Simulation summary

Compound; Space group; Case; Theory; Remark; Result
InP (indium monophosphide); -; indium–phosphorus divacancy, charge +1, spin 1/2, about Cs symmetry, nucleus: P with 4 In at 2.55 to 2.57 Å, 4.07 Å from the atom with the most spin; DD-PBE0 on HSE06 geometries; -; Voronoi spin population of the atom 0.043 electrons
diamond cubic Si; Fd-3m; As on Si's site next to Zn on Si's site, charge +1, spin 1, about C3v symmetry, nucleus: Si with 4 Si at 2.36 to 2.37 Å, 5.94 Å from the atom with the most spin, mean of 6 alike; PBEsol on HSE06 geometries; "the ground state is unsure; probably depends on the cell's size"; Voronoi spin population of the atom 0.027 electrons
monoclinic HfO2; P21/c; interstitial W, charge +3, spin 1/2, about C1 symmetry, nucleus: W with 7 O at 2.03 to 2.28 Å and 1 Hf at 2.52 Å, part of the defect and with the most spin; PBEsol on HSE06 geometries; -; Voronoi spin population of the atom 0.541 electrons
sinoite (disilicon dinitride oxide); -; oxygen-on-nitrogen antisite defect paired with a nitrogen vacancy, charge -1, spin 1/2, about C1 symmetry, nucleus: Si with 1 O at 1.65 Å, 2 N at 1.75 to 1.77 Å and 1 Si at 2.25 Å, 2.25 Å from the atom with the most spin; DD-PBE0 on HSE06 geometries; -; Voronoi spin population of the atom 0.071 electrons
α-aluminum(III) oxide; R-3c; zinc-for-aluminum substitution, charge +1, spin 1, about C3 symmetry, nucleus: Al with 6 O at 1.84 to 1.98 Å, 1.9 Å from the atom with the most spin, mean of 3 alike; HSE06; -; "Voronoi spin population of the atom -0.002 electrons; integrated s spin density inside the atomic PAW sphere -0.001 electrons; integrated p spin density inside the atomic PAW sphere -0.001 electrons"
beta-Ga2O3; C2/m; C on O's site next to interstitial H, charge 0, spin 1/2, on the O site with 3 Ga at a mean 1.91 Å, about Cs symmetry, nucleus: Ga with 4 O at 1.83 to 1.87 Å, 3.51 Å from the atom with the most spin, mean of 2 alike; PBEsol on HSE06 geometries; this charge is never the stable one; Voronoi spin population of the atom 0.000 electrons
GaP (gallium monophosphide); -; gallium–phosphorus divacancy, charge +1, spin 1/2, about Cs symmetry, nucleus: P with 4 Ga at 2.36 to 2.38 Å, 3.84 Å from the atom with the most spin; HSE06; -; "Voronoi spin population of the atom 0.039 electrons; integrated s spin density inside the atomic PAW sphere 0.002 electrons; integrated p spin density inside the atomic PAW sphere 0.024 electrons"
4H-SiC; P63mc; O on C's site next to a vacancy of C, 4H polytype, charge +1, spin 1/2, on the hexagonal site of C and the quasi-cubic site of C, about Cs symmetry, nucleus: Si with 3 C at 1.87 to 1.91 Å and 1 Si at 2.62 Å, with the most spin, mean of 2 alike; PBEsol on HSE06 geometries; -; Voronoi spin population of the atom 0.201 electrons
InGaZnO4 (indium gallium zinc oxide); P2/m; oxygen–zinc divacancy, Ga and Zn ordered in rows, charge +1, spin 1/2, on the O site with 2 Ga and 2 Zn at a mean 1.99 Å, about C1 symmetry, nucleus: Ga with 4 O at 1.84 to 1.96 Å, 3.84 Å from the atom with the most spin; HSE06; -; Voronoi spin population of the atom -0.001 electrons
zinc-blende Si0.5Ge0.5; -; boron-for-germanium substitution paired with a silicon vacancy, an ordered alloy, charge 0, spin 1/2, about Cs symmetry, nucleus: Ge with 3 Si at 2.41 to 2.48 Å, 3.69 Å from the atom with the most spin, mean of 2 alike; DD-PBE0 on HSE06 geometries; -; Voronoi spin population of the atom 0.048 electrons
C (carbon); Fd-3m; arsenic–vacancy pair, charge 0, spin 1/2, about C2h symmetry, nucleus: C with 4 C at 1.54 to 1.56 Å, 2.47 Å from the atom with the most spin, mean of 4 alike; r2SCAN on HSE06 geometries; -; Voronoi spin population of the atom 0.013 electrons
alpha-quartz SiO2; P3221; Ir on Si's site, charge -3, spin 1, about C1 symmetry, nucleus: Si with 3 O at 1.66 to 1.68 Å and 1 Ir at 2.23 Å, 2.23 Å from the atom with the most spin; PBEsol on HSE06 geometries; the ground state is unsure; Voronoi spin population of the atom -0.001 electrons
β-Si3N4; P63/m; Cr on Si's site, charge -2, spin 2, about Cs symmetry, nucleus: Si with 4 N at 1.66 to 1.75 Å, 3.01 Å from the atom with the most spin, mean of 2 alike; HSE06; -; "Voronoi spin population of the atom 0.011 electrons; integrated s spin density inside the atomic PAW sphere 0.003 electrons; integrated p spin density inside the atomic PAW sphere 0.004 electrons; d-projected spin magnetization within the atom's PAW sphere 0.002 electrons"
GaAs (gallium monoarsenide); -; arsenic vacancy, charge +2, spin 1/2, about C3v symmetry, nucleus: Ga with 4 As at 2.45 to 2.49 Å, 3.84 Å from the atom with the most spin, mean of 6 alike; DD-PBE0 on HSE06 geometries; this charge is never the stable one; Voronoi spin population of the atom 0.007 electrons
GaN (gallium mononitride); -; iron in an interstitial position, charge +1, spin 3/2, about C3v symmetry, nucleus: Fe with 3 N at 2.11 Å and 6 Ga at 2.29 to 2.53 Å, part of the defect and with the most spin; r2SCAN on HSE06 geometries; -; Voronoi spin population of the atom 2.724 electrons
monoclinic zirconium(IV) oxide; P2_1/c; copper-for-zirconium substitution, charge 0, spin 1/2, about C1 symmetry, nucleus: Zr with 7 O at 2.08 to 2.18 Å, 2.08 Å from the atom with the most spin; DD-PBE0 on HSE06 geometries; -; Voronoi spin population of the atom -0.019 electrons
cassiterite (tin(IV) oxide); -; aluminum-for-tin substitution, charge 0, spin 1/2, about C2v symmetry, nucleus: Sn with 6 O at 2.06 to 2.11 Å, 4.8 Å from the atom with the most spin; HSE06; -; Voronoi spin population of the atom 0.000 electrons
hexagonal lanthanum sesquioxide; P-3m1; lanthanum–oxygen divacancy, charge -2, spin 1/2, on the O site with 4 La at a mean 2.39 Å, about Cs symmetry, nucleus: La with 7 O at 2.37 to 2.73 Å, 6.17 Å from the atom with the most spin; PBEsol on HSE06 geometries; -; Voronoi spin population of the atom 0.022 electrons